{"formula": "YRbO2", "sg": "R-3m, No. 166", "xc": "r²SCAN+rVV10", "formation energy per atom [eV/atom]": -3.0}
{"formula": "La2C2I", "sg": "P3121, No. 152", "xc": "r²SCAN", "formation energy per atom [eV/atom]": -0.9}
{"formula": "Ca2H2Te", "sg": "P-3m1, No. 164", "xc": "r²SCAN", "formation energy per atom [eV/atom]": -1.1}
{"formula": "MgSr3P", "sg": "Pm-3m, No. 221", "xc": "r²SCAN", "formation energy per atom [eV/atom]": -0.6}